DFT results

[r²SCAN+rVV10] amorphous phase of SiO₂, one H2O molecule, at rest in the lowest-energy site of one cell, centered 2.75 Å from the nearest atom of the pristine glass, shortest contact H–O 1.89 Å (remark: a learned potential made the glass): harmonic wavenumber ν̃ of the 7th highest guest mode in a rigid glass matrix = 220 cm-1, harmonic wavenumber ν̃ of the 8th highest guest mode in a rigid glass matrix = 130 cm-1, harmonic wavenumber ν̃ of the 9th highest guest mode in a rigid glass matrix = 110 cm-1
[r²SCAN] Σ3 (112)[11̄0] symmetric tilt grain boundary in CsCl-type NiAl with interstitial N, most stable site, solute coverage of 1 atom per 0.80 nm²: minimum N-Ni distance from the solute = 1.89 angstrom, minimum N-Al distance from the solute = 1.90 angstrom, Bader charge of solute N = -2.33 e, site volume of the N solute from Voronoi tessellation = 7.4 Å^3
[r²SCAN] C interstitial near the SiO₂/4H-SiC(112̄0) interface, 0.9 Å into the 4H-SiC from interface 1, bonded to 1 C + 2 Si at charge +2, bonded to 1 C + 3 Si at charge -2, Fermi level at the VBM of 4H-SiC, against graphite (remark: one site in one model; not converged with the cell's size; not checked against measurements): E^f (q = -2) = 9.30 eV
[r²SCAN] amorphous oxide with a metal composition of In:Ga:Zn = 1:3:6, Zn atom (bonded to 3 O; to 4 O without the defect; 2.36 Å from the defect) at interstitial H (charge -1; as a hydroxyl; nearest metals Ga at 2.3 Å, Zn at 2.4 Å, Zn at 2.5 Å, Zn at 2.6 Å and Zn at 2.6 Å) (remark: not checked against measurements; a learned potential made the glass; metals trap two of the electrons, and in HSE06 such forms are almost never as stable as charge +1; includes a lasting rearrangement of the glass; without the cell's charged background, about 0.2 eV higher per unit of positive charge; with the core hole its sign may differ): Zn 1s BE shift (initial state only) vs. mean Zn BE of the defect-free film = 0.38 eV, initial-state Zn 1s core-level binding energy shift relative to the same atom in the defect-free structure = 0.33 eV
[r²SCAN] amorphous In-Ga-Zn oxide (In:Ga:Zn = 3:1:2), Zn atom (bonded to 4 O at 1.92 to 2.12 Å), defect-free, quenched sample 7 (remark: such values missed their lab check; a learned potential made the glass): ⁶⁷Zn quadrupolar coupling constant C_Q = -27.7 MHz, EFG asymmetry parameter η = 0.16
[HSE06] nitrogen atom replacing tellurium in a free-standing 2H-WTe₂ monolayer (remark: such sites, shapes and spins missed their lab check): net spin polarization N_↑ − N_↓ in the +1 charge state = 0.0 Bohr magnetons, shortest N–W bond length, charge state +1 = 1.98 angstrom, atomic charge of N by Bader partitioning, total charge +1 = -1.33 e, net spin polarization N_↑ − N_↓ in the 0 charge state = 1 Bohr magnetons, shortest N–W bond length, charge state 0 = 1.99 angstrom, atomic charge of N by Bader partitioning, total charge 0 = -1.33 e
[r²SCAN on HSE06 geometries] monoclinic HfO2 (space group P21/c), F on O's site, charge 0, spin 1/2, on the O site with 3 Hf at a mean 2.08 Å, about C1 symmetry, nucleus: O with 4 Hf at 2.12 to 2.28 Å, 2.13 Å from the atom with the most spin (remark: in a test radical the isotropic part was over 25% off the all-electron value): isotropic ¹⁷O HFCC = -9.39 MHz, anisotropic ¹⁷O hyperfine coupling constant b (A∥ = a + 2b) = -6.92 MHz
[TASK] an O vacancy with added N near the interface of amorphous HfO2 on amorphous InGaZn4O7, 6.7 Å into the amorphous InGaZn4O7 from interface 1 (remark: one site in one model; a metastable level in HSE06; the glass itself may hold the carrier; the same calculation in HSE06 missed its lab check): (0/-1) charge transition level above the VBM of amorphous InGaZn₄O₇ = 0.75 eV
[r²SCAN molecular dynamics] graphite(0001) surface, one impact of a neutral 42 eV Ar atom, incident along the normal, aimed at a point 0.1 Å from the highest C atom, on a line that passes 0.10 Å from C at the top and 1.36 Å from C at the top, slab at 0 K, depths below the host's highest atom, negative above it (remark: one trajectory, not a mean): lattice kinetic energy of the slab at time 0.9 fs = 0.00 eV, lattice kinetic energy of the slab at time 5.5 fs = 0.00 eV, lattice kinetic energy of the slab at time 10.1 fs = 0.04 eV, lattice kinetic energy of the slab at time 15 fs = 0.96 eV, lattice kinetic energy of the slab at time 19.8 fs = 7.65 eV, lattice kinetic energy of the slab at time 22.3 fs = 14.43 eV
[HSE06 on r²SCAN+rVV10 geometries] polar orthorhombic (Pca21) Hf0.5Zr0.5O2 with Ga on 6.25% of the cation sites and compensating vacancies on 1.56% of the O sites, (111) film at -1% biaxial strain, one quasi-random Hf15Zr15Ga2O63 cell, uniform polarization reversal with oxygen crossing the cation planes, through Pbcm (remark: not checked against measurements): activation barrier for ferroelectric switching = 162.0 meV per formula unit
[r²SCAN+rVV10 on rescaled rev-vdW-DF2 geometries] Nb_Al in Al₃Sc(111) (Al/Sc-terminated, site depth 4.9 Å) (remark: the same calculation in rev-vdW-DF2 missed its lab check on pure metals): E_f(Nb_Al) with respect to solid Nb and Al = 1.22 eV
[rev-vdW-DF2] reaction Ir(CH2CHCHCH2)(Cp)* + O* → Ir(CH2CHCCH2)(Cp)* + OH* on Ir(111) (remark: this method missed its lab check; a lower path, on which other bonds change too, may exist; no saddle was found on the path): energy of the highest point on the proposed path relative to the reactants adsorbed separately = 0.49 eV
[scalar-relativistic ωB97M-V] isolated neutral S–Se atom pair, lowest-lying state found, central collision (b = 0), energy in the centre-of-mass frame (remark: not checked against measurements): classical turning point at 1000 eV = 0.514 angstrom, classical turning point at 3000 eV = 0.3392 angstrom
[optB88-vdW//rev-vdW-DF2] the reaction MoCl2* + H* → MoCl* + HCl* on Mo/Si-terminated tetragonal MoSi2(110) (remark: the same calculation in rev-vdW-DF2 missed its lab check): activation barrier with respect to the separately adsorbed reactants = 1.80 eV
[r²SCAN-D4//ωB97X-D3(BJ)] gas-phase ion-pair dissociation e⁻ + AlH₂F → AlH₂⁺ + F⁻ + e⁻ (remark: not checked against measurements): 0 K thermochemical threshold energy = 10.65 eV
[r²SCAN+rVV10] bare alpha-MoO₃(010), ligand transfer O* + CF4 → O-CF3* + F*, which hands F to a top Mo atom (originally bonded to 6 O), 1.29 nm² supercell (remark: not checked against measurements; the slab may be too thin): E_ads before reaction (negative = bound) = -0.23 eV, reaction energy relative to the separated reactants = 0.31 eV